According to r2SCAN, Sc3Pd2Pt in No. 164 has a ħω_p of 5.37 eV, a √⟨v_F²⟩ of 5.76 ×10⁵ m/s, a product of electrical resistivity ρ and carrier mean free path λ of 10.2 ×10⁻¹⁶ Ω m², a ħω_p,min of 5.27 eV, a Drude plasma energy (maximum over directions) of 5.42 eV and a ρ × λ (best axis) of 10.0 ×10⁻¹⁶ Ω m².
At the r2SCAN level, Nb2RuPd6 in C2/m shows a ħω_p of 3.34 eV, a √⟨v_F²⟩ of 2.91 ×10⁵ m/s, a product of electrical resistivity ρ and carrier mean free path λ of 14.2 ×10⁻¹⁶ Ω m², a ħω_p,min of 3.08 eV, a Drude plasma energy (maximum over directions) of 3.55 eV and a ρ × λ (best axis) of 12.6 ×10⁻¹⁶ Ω m².
At the r2SCAN level, Ce2Mn2C3 in No. 12 shows a ħω_p of 0.96 eV, a √⟨v_F²⟩ of 1.02 ×10⁵ m/s, a product of electrical resistivity ρ and carrier mean free path λ of 59.6 ×10⁻¹⁶ Ω m², a ħω_p,min of 0.81 eV, a Drude plasma energy (maximum over directions) of 1.04 eV and a ρ × λ (best axis) of 52.6 ×10⁻¹⁶ Ω m².
At the r2SCAN level, MgCoSn4 in No. 140 shows a ħω_p of 4.48 eV, a √⟨v_F²⟩ of 7.47 ×10⁵ m/s, a product of electrical resistivity ρ and carrier mean free path λ of 20.4 ×10⁻¹⁶ Ω m², a ħω_p,min of 3.79 eV, a Drude plasma energy (maximum over directions) of 5.61 eV and a ρ × λ (best axis) of 14.2 ×10⁻¹⁶ Ω m².
According to r2SCAN, Pt9CuAl2 in No. 123 has a ħω_p of 5.12 eV, a √⟨v_F²⟩ of 4.15 ×10⁵ m/s, a product of electrical resistivity ρ and carrier mean free path λ of 8.65 ×10⁻¹⁶ Ω m², a ħω_p,min of 4.47 eV, a Drude plasma energy (maximum over directions) of 5.42 eV and a ρ × λ (best axis) of 7.80 ×10⁻¹⁶ Ω m².
At the r2SCAN level, GdCoAl5 in No. 123 shows a ħω_p of 3.68 eV, a √⟨v_F²⟩ of 6.05 ×10⁵ m/s, a product of electrical resistivity ρ and carrier mean free path λ of 23.0 ×10⁻¹⁶ Ω m², a ħω_p,min of 2.52 eV, a Drude plasma energy (maximum over directions) of 4.15 eV and a ρ × λ (best axis) of 18.3 ×10⁻¹⁶ Ω m².
According to r2SCAN+rVV10, BaTaP in P4/nmm has a ħω_p of 2.51 eV, a √⟨v_F²⟩ of 4.86 ×10⁵ m/s, a product of electrical resistivity ρ and carrier mean free path λ of 41.6 ×10⁻¹⁶ Ω m², a ħω_p,min of 1.34 eV, a Drude plasma energy (maximum over directions) of 2.92 eV and a ρ × λ (best axis) of 32.2 ×10⁻¹⁶ Ω m².
At the r2SCAN level, CeZn2Ga2 in No. 139 shows a ħω_p of 4.50 eV, a √⟨v_F²⟩ of 6.08 ×10⁵ m/s, a product of electrical resistivity ρ and carrier mean free path λ of 15.6 ×10⁻¹⁶ Ω m², a ħω_p,min of 4.00 eV, a Drude plasma energy (maximum over directions) of 4.74 eV and a ρ × λ (best axis) of 14.8 ×10⁻¹⁶ Ω m².
According to r2SCAN, La2YAl2 in No. 127 has a ħω_p of 2.54 eV, a √⟨v_F²⟩ of 2.66 ×10⁵ m/s, a product of electrical resistivity ρ and carrier mean free path λ of 21.7 ×10⁻¹⁶ Ω m², a ħω_p,min of 2.48 eV, a Drude plasma energy (maximum over directions) of 2.67 eV and a ρ × λ (best axis) of 20.4 ×10⁻¹⁶ Ω m².
According to r2SCAN, Cu7Al in No. 225 has a ħω_p of 7.90 eV, a √⟨v_F²⟩ of 10.0 ×10⁵ m/s and a product of electrical resistivity ρ and carrier mean free path λ of 8.20 ×10⁻¹⁶ Ω m².
According to r2SCAN, Sc5ZrNi4 in No. 123 has a ħω_p of 4.50 eV, a √⟨v_F²⟩ of 4.34 ×10⁵ m/s, a product of electrical resistivity ρ and carrier mean free path λ of 11.3 ×10⁻¹⁶ Ω m², a ħω_p,min of 3.11 eV, a Drude plasma energy (maximum over directions) of 5.05 eV and a ρ × λ (best axis) of 9.23 ×10⁻¹⁶ Ω m².
At the r2SCAN level, La4MgCo in No. 15 shows a ħω_p of 2.10 eV, a √⟨v_F²⟩ of 2.34 ×10⁵ m/s, a product of electrical resistivity ρ and carrier mean free path λ of 28.2 ×10⁻¹⁶ Ω m², a ħω_p,min of 1.79 eV, a Drude plasma energy (maximum over directions) of 2.47 eV and a ρ × λ (best axis) of 21.1 ×10⁻¹⁶ Ω m².
According to r2SCAN, Sr2Pd3Ga2 in No. 12 has a ħω_p of 4.16 eV, a √⟨v_F²⟩ of 5.67 ×10⁵ m/s, a product of electrical resistivity ρ and carrier mean free path λ of 17.5 ×10⁻¹⁶ Ω m², a ħω_p,min of 2.54 eV, a Drude plasma energy (maximum over directions) of 4.99 eV and a ρ × λ (best axis) of 13.5 ×10⁻¹⁶ Ω m².
At the r2SCAN level, Tb4Zn5Ge6 in No. 36 shows a ħω_p of 1.52 eV, a √⟨v_F²⟩ of 2.78 ×10⁵ m/s, a product of electrical resistivity ρ and carrier mean free path λ of 64.2 ×10⁻¹⁶ Ω m², a ħω_p,min of 1.13 eV, a Drude plasma energy (maximum over directions) of 1.71 eV and a ρ × λ (best axis) of 49.8 ×10⁻¹⁶ Ω m².
According to r2SCAN, ordered TiFeCoIn0.5Al0.5 in No. 115 has a ħω_p of 2.08 eV, a √⟨v_F²⟩ of 2.65 ×10⁵ m/s, a product of electrical resistivity ρ and carrier mean free path λ of 34.6 ×10⁻¹⁶ Ω m², a ħω_p,min of 1.25 eV, a Drude plasma energy (maximum over directions) of 2.39 eV and a ρ × λ (best axis) of 26.8 ×10⁻¹⁶ Ω m².
According to r2SCAN, EuNi2SiP in No. 107 has a ħω_p of 3.32 eV, a √⟨v_F²⟩ of 3.03 ×10⁵ m/s, a product of electrical resistivity ρ and carrier mean free path λ of 14.6 ×10⁻¹⁶ Ω m², a ħω_p,min of 3.15 eV, a Drude plasma energy (maximum over directions) of 3.64 eV and a ρ × λ (best axis) of 12.1 ×10⁻¹⁶ Ω m².